crystal  system  theory  remark  defect level (+1/-1) above E<sub>V</sub> of 4H-SiC [eV]
V_Si near the interface in SiO<sub>2</sub>/4H-SiC model 4, with SiO<sub>2</sub> on both polar faces  6.4 Å from the SiO<sub>2</sub>/4H-SiC(000-1) interface (C face, interface 2), on the SiC side, site bonded to 4 C  TASK  one site in one model; a metastable level in HSE06; the defect moves or rebonds away from this site; the same calculation in HSE06 missed its lab check  1.37